Calculated properties

Task: estimate the r2SCAN result for the Σ5 (310)[001] symmetric tilt CSL boundary in L1₂ Al₃Sc with Sc substituted by Cu (solute replacing Sc at 0.8 Å from the GB plane, coverage of 1 atom per 1.06 nm²) (remark: not checked against measurements; the solute relaxes over 1 Å off that site).
Answer: E_seg vs. substitutional solute in bulk Al₃Sc (E_seg < 0: segregation favored) -1.01 eV